According to PBEsol, polar orthorhombic (Pca21) HfO2 with In on 12.5% of the cation sites and Nb on 12.5% of the cation sites (stress-free, one quasi-random Hf24In4Nb4O64 cell, uniform polarization reversal with the polar and spacer layers swapping roles) (remark: the same calculation in r2SCAN+rVV10 missed its lab check; real films switch at far lower fields) has a homogeneous-switching coercive field from the path's steepest slope, forward of 12.6 MV/cm and an intrinsic coercive field from the maximum slope of the switching path, backward of 12.9 MV/cm.
According to optB88-vdW//rev-vdW-DF2, the surface reaction MoO2I2(ads) + AlH2(ads) → AlH2I(ads) + MoO2I(ads) on Mo(110) (remark: the same calculation in rev-vdW-DF2 missed its lab check; no saddle, and the path may rise further) has a barrier along the proposed path, relative to the separately adsorbed reactants of 1.11 eV.